First-principles data

cubic RuAl(110) grown on cubic SrTiO₃(100) | r²SCAN+rVV10 (remark: this method failed a lab check: work of separation) | separation work: 1.63 J m-2
VCr₂C₂ [Cmcm, no. 63], partner: GaN(10-10) | r²SCAN+rVV10 with HSE06's edges | n-type Schottky barrier height on GaN(101̄0) (r2SCAN+rVV10 with HSE06 band edges): 1.26 eV | hole barrier height Φ_h of the Schottky contact to GaN(101̄0), calculated with r2SCAN+rVV10 and HSE06 band-edge positions: 1.98 eV
α-CaF₂(111)/palmierite-type Ba₃P₂O₈(0001) interface | r²SCAN+rVV10 with HSE06 band edges | VBO (CaF₂ − Ba₃P₂O₈): -4.29 eV | CBO (CaF₂ − Ba₃P₂O₈): -1.85 eV
Ti₂PtBe₂ [P4/mbm, no. 127] | r2SCAN meta-GGA | bulk modulus B: 169 GPa
face-centered cubic Au(111) contact on cubic ZrO₂(110), fit 2 | r²SCAN+rVV10 with HSE06 band edges (remark: this method failed a lab check: a barrier's change between two metals on one substrate) | n-type SBH: 2.47 eV | p-type SBH: 2.52 eV; vs measured: Au on ZrO2: Schottky barrier for electrons = 3.5 eV (ALD film on (100) Si, internal photoemission)
cubic NaBr(100) grown on cubic AgBr(100) | r²SCAN+rVV10 | separation work: 0.565 J m-2 | shortest distance across the interface: 2.93 Å | interfacial dipole shift: -0.509 eV
hexagonal Co(0001) contact on cubic Si(111) | r²SCAN+rVV10 with HSE06 band edges (remark: this method failed a lab check: a barrier's change between two metals on one substrate) | n-type SBH: 0.450 eV | p-type SBH: 0.666 eV; vs measured: Co on Si: Schottky barrier for electrons = 0.61 eV (single crystal, (111) face, zero-bias barrier, vacuum-cleaved surface, J/V and photoelectric)
NaSbO₃/PbSn₀.₂₅Ti₀.₇₅O₃ heterojunction on a (001) SrTiO₃ substrate | a dielectric-dependent hybrid with spin–orbit coupling | VBO (NaSbO₃ − PbSn₀.₂₅Ti₀.₇₅O₃): -1.88 eV | theoretical band gap of NaSbO₃: 3.31 eV | theoretical band gap of PbSn₀.₂₅Ti₀.₇₅O₃: 2.54 eV
CsCl-type TiRe(100) grown on cubic CaO(100) | r²SCAN+rVV10 (remark: this method failed a lab check: work of separation) | separation work: 1.51 J m-2
NiTi₂Te₄ [C2/m, no. 12] | r2SCAN meta-GGA | net spin moment: 0.01 Bohr magnetons per atom
cubic GaAs(110) grown on tetragonal BaTiO₃(100), fit 4 | r²SCAN+rVV10 | separation work: 0.613 J m-2 | shortest distance across the interface: 1.97 Å | interfacial dipole shift: 0.0525 eV
Pd₂Si/Ga₂AsSb(001) contact | r2SCAN meta-GGA | interfacial energy per unit area (γ_int): 0.726 J m-2
HfNCl/MgAl₂S₄ van der Waals heterostructure | r²SCAN+rVV10 | adhesion energy: 12.7 meV/Å^2 | interlayer spacing: 3.48 Å | dipole-induced potential step at the interface: -0.0208 eV
ZnSTe (Te content 75%)/MgS heterojunction on a (001) ZnSe₀.₅₅Te₀.₄₅ substrate | HSE06 with spin–orbit coupling | CBO (MgS − ZnS₀.₂₅Te₀.₇₅): 0.277 eV | VBO (ZnS₀.₂₅Te₀.₇₅ − MgS): 2.23 eV | theoretical band gap of ZnS₀.₂₅Te₀.₇₅: 1.82 eV | theoretical band gap of MgS: 4.32 eV
InGaN (In content 25%)/AlGaN (Al content 50%) heterojunction on a (0001) ZnO substrate | HSE06 with spin–orbit coupling | CBO (Al₀.₅Ga₀.₅N − In₀.₂₅Ga₀.₇₅N): 1.12 eV | theoretical band gap of In₀.₂₅Ga₀.₇₅N: 2.29 eV | theoretical band gap of Al₀.₅Ga₀.₅N: 3.86 eV
PbTiO₃/CaSn₀.₅Ge₀.₅O₃ heterojunction on a (001) CaTiO₃ substrate | a dielectric-dependent hybrid with spin–orbit coupling (remark: this method failed a lab check: barrier for electrons) | CBO (CaSn₀.₅Ge₀.₅O₃ − PbTiO₃): 0.754 eV
Fm-3m BaF2(110) on R3c BiAlO3(11-20) | r²SCAN+rVV10 with HSE06 band edges | VBO (BaF₂ − BiAlO₃): -2.38 eV | CBO (BaF₂ − BiAlO₃): 2.78 eV
monolayer antimonene on VS2 | r²SCAN+rVV10 with HSE06 band edges (remark: this method failed a lab check: a barrier's change between two contacts, against spectra) | n-type SBH: 1.43 eV | p-type SBH: 0.0424 eV
hexagonal NbAu₂(101̄0) contact on cubic CuI(110) | r²SCAN+rVV10 with HSE06 band edges (remark: this method failed a lab check: a barrier's change between two metals on one substrate) | n-type SBH: 1.71 eV | p-type SBH: 0.843 eV
Ta₈Ge [R3̄, no. 148] | r2SCAN meta-GGA | mean atomic volume: 17.8 A^3/atom
C2/m CuAl(10-1) on F-43m ZnS(110) | r²SCAN+rVV10 | shortest distance across the interface: 2.27 Å | interfacial dipole shift: -0.422 eV
a-Ta₀.₆Al₀.₄O₁.₈N₀.₂–GaN interface | r²SCAN with hybrid band edges (remark: a learned potential made the glass) | valence band discontinuity (barrier for holes from GaN into Ta₀.₆Al₀.₄O₁.₈N₀.₂): 0.972 eV
V2CrC3 [P-6m2] | r2SCAN meta-GGA | largest site-resolved magnetic moment: 0.58 Bohr magnetons | magnetization: 0.35 T | abs(P(E_F)): 30 % | energy change from FM to the most stable non-FM ordering: 24 meV per magnetic atom
orthorhombic ScAlN₂(110) [wurtzite (10-10)]/cubic BAs(110) interface | r²SCAN+rVV10 with HSE06 band edges | VBO (ScAlN₂ − BAs): -2.68 eV | CBO (ScAlN₂ − BAs): -0.223 eV
tetragonal Ba₄As₂O(110)/hexagonal CaAgAs(101̄0) interface | r²SCAN+rVV10 with HSE06 band edges | VBO (Ba₄As₂O − CaAgAs): -0.734 eV
WSeS/ZrSe₂ van der Waals heterostructure | r²SCAN+rVV10 with HSE06 band edges | CBO (WSeS − ZrSe₂): 0.894 eV
BeGa₂SnP₄ [P4̄2m, no. 111] | r2SCAN meta-GGA | formation energy from the elements: -0.40 eV/atom
hexagonal LaZn₅(0001) grown on trigonal CaI₂(0001) | r²SCAN+rVV10 (remark: this method failed a lab check: work of separation) | separation work: 0.259 J m-2
tetragonal KInTe₂(100) grown on cubic InP(111)B | r²SCAN+rVV10 | separation work: 0.479 J m-2 | shortest distance across the interface: 2.48 Å | interfacial dipole shift: -0.421 eV
rhombohedral Y₂C(0001) grown on trigonal Ta₂C(0001) | r²SCAN+rVV10 | separation work: 3.14 J m-2 | shortest distance across the interface: 3.16 Å | interfacial contact potential: -1.01 eV
body-centered cubic K(110) contact on orthorhombic Ca₂SnO₄(111) | r²SCAN+rVV10 with HSE06 band edges (remark: this method failed a lab check: a barrier's change between two metals on one substrate) | n-type SBH: 0.686 eV | p-type SBH: 3.79 eV
P6322 CaTa4O11(10-12) on Pnma LaYO3(001) | r²SCAN+rVV10 with HSE06 band edges | VBO (CaTa₄O₁₁ − LaYO₃): -0.725 eV | CBO (CaTa₄O₁₁ − LaYO₃): -2.13 eV